Computed values

According to r2SCAN+rVV10 with HSE06 band edges, Fm-3m TaN(100) on F-43m InSb(100) (remark: this method failed a lab check: a barrier's change between two metals on one substrate) has an n-SBH of -0.0773 eV and a p-SBH of 0.166 eV. At the r2SCAN with HSE06 band edges level, Y on InGaAs2(001) (remark: this method failed a lab check: a barrier's change between two contacts on one III–V crystal; this method failed a lab check: a barrier's change between two nitrides or other such compounds on Si or Ge) shows an n-SBH of -0.351 eV and a p-SBH of 0.870 eV. At the r2SCAN+rVV10 with HSE06 band edges level, P63/mmc Ti(10-10) on Fm-3m BaS(100) (remark: this method failed a lab check: a barrier's change between two metals on one substrate) shows an n-SBH of 0.259 eV and a p-SBH of 2.81 eV. According to r2SCAN with HSE06 band edges, Gd on GaSb(001) (remark: this method failed a lab check: a barrier's change between two contacts on one III–V crystal; this method failed a lab check: a barrier's change between two nitrides or other such compounds on Si or Ge; 4f levels left out) has an n-SBH of 0.0336 eV and a p-SBH of 0.504 eV. According to r2SCAN+rVV10 with HSE06 band edges, molybdenum ditelluride monolayer contacted by niobium carbide (100) (remark: this method failed a lab check: a barrier's change between two contacts, against spectra) has an n-SBH of 0.249 eV and a p-SBH of 1.13 eV. According to r2SCAN+rVV10 with HSE06 band edges, an I4/mmm molybdenum disilicide (001) contact to Cmc2_1 disilicon dinitride oxide (110) (remark: this method failed a lab check: a barrier's change between two metals on one substrate) has an n-SBH of 3.76 eV and a p-SBH of 2.89 eV. According to r2SCAN+rVV10 with HSE06 band edges, a Fm-3m titanium nitride (100) contact to I4/mmm tin(IV) fluoride (001) (remark: this method failed a lab check: a barrier's change between two metals on one substrate) has an n-SBH of -0.0455 eV and a p-SBH of 5.59 eV. According to r2SCAN+rVV10 with HSE06 band edges, an I4/mcm ditungsten boride (101) contact to I-42m Cu2CdGeTe4 (110) (remark: this method failed a lab check: a barrier's change between two metals on one substrate) has an n-SBH of 0.216 eV and a p-SBH of 0.309 eV. At the r2SCAN+rVV10 with HSE06 band edges level, a Fm-3m iridium (111) contact to I4/mmm Ba2ZnN2 (110) (remark: this method failed a lab check: a barrier's change between two metals on one substrate) shows an n-SBH of 0.0735 eV and a p-SBH of 1.11 eV. According to r2SCAN+rVV10 with HSE06 band edges, a P2_1/m Nb2Se3 (10-1) contact to Fm-3m terbium nitride (100) (remark: this method failed a lab check: a barrier's change between two metals on one substrate; 4f levels left out) has an n-SBH of 0.458 eV and a p-SBH of 0.271 eV. At the r2SCAN+rVV10 with HSE06 band edges level, a Cmcm yttrium monosilicide (010) contact to I23 Bi12GeO20 (110) (remark: this method failed a lab check: a barrier's change between two metals on one substrate) shows an n-SBH of 0.441 eV and a p-SBH of 2.93 eV. According to r2SCAN+rVV10 with HSE06 band edges, P6/mmm YGa2(11-20) on P21/c Bi2O3(10-1) (remark: this method failed a lab check: a barrier's change between two metals on one substrate) has an n-SBH of 1.54 eV and a p-SBH of 1.52 eV. According to r2SCAN with hybrid band edges, the a-Hf0.9Zr0.1O2–4H-SiC interface (remark: a learned potential made the glass; this method failed a lab check: barrier for electrons) has a ΔE_c (Hf0.9Zr0.1O2 relative to 4H-SiC) of 0.935 eV. According to r2SCAN with hybrid band edges, amorphous Al0.6Si0.4O1.24N0.31 on GaN (remark: a learned potential made the glass; this method failed a lab check: barrier for electrons) has a ΔE_c (Al0.6Si0.4O1.24N0.31 relative to GaN) of 2.97 eV. According to r2SCAN with HSE06 band edges, cobalt disilicide/aluminum antimonide (110) (remark: this method failed a lab check: a barrier's change between two contacts on one III–V crystal; this method failed a lab check: a barrier's change between two nitrides or other such compounds on Si or Ge) has an n-SBH of 0.988 eV and a p-SBH of 0.583 eV. According to r2SCAN+rVV10 with HSE06 band edges, a Pm-3m ThRh3 (110) contact to I-42d copper aluminum disulfide (101) (remark: this method failed a lab check: a barrier's change between two metals on one substrate) has an n-SBH of 2.02 eV and a p-SBH of 1.11 eV.